| Crystal | System | Functional | Remark | Core-level Ga 2p3/2 binding energy (from the vacuum level of the adsorbate-free surface, calibrated to one measured line) [eV] |
|---|---|---|---|---|
| clean β-Ga2O3(010) slab | surface Ga atom (bonded to 3 O, and to N of the adsorbate; level with the adsorbate-free surface's top heavy atom; one of 2 alike) beside the adsorbed product of the step Hf(NMe2)4 → Hf(NMe2)3* + NMe2*, coverage 0.73 per nm² | r2SCAN ΔSCF on r2SCAN+rVV10 geometries | its lab check passed, but had no case like this; the surface is metastable, as it has a lower form; its calibration, in a metal, may not carry over; the product may have lower forms | 1122.76 |